DFT results

| Formula | Space group | Case | Theory | Remark | Result |
|---|---|---|---|---|---|
| barium palladium arsenide (Ba₂Pd₃As₃) | Immm | Cs(Ba) center (next to 8 As and 6 Pd), 1 in 8 | DFT (r2SCAN) | - | a-axis lattice constant 4.464 Å; cell length b 4.567 Å; unit cell dimension c 36.17 Å; mean dopant-site bond length (CN = 14) 3.487 Å; change in average atomic volume 1.018 % |
| Y₂PtIn intermetallic | P4/mmm | - | rMS-RPBEl | doubtful: it includes the strain energy of another functional's geometry | ΔEf -0.9 eV atom⁻¹ |
| zirconium tin sulfide (ZrSnS₄) | Imma | - | rSCAN | doubtful: it includes the strain energy of another functional's geometry | ΔEf -1.1 eV atom⁻¹ |
| IrCo₁₄Ni intermetallic | P4/mmm | neutral V(Co) center (site 5 of 5), 32-atom cell, from the pure elements | DFT (PBEsol) | - | defect formation enthalpy ΔHf 2.0 eV |